Computed values

LuH₃ (lutetium(III) hydride) (P3̄c1), Ba on the Lu site, 1 in 6 by HSE06 → computed gap between filled and empty levels 0.000 eV
Mg4GaSn5 (P4/mmm) by PBEsol → computed band gap 0.0 eV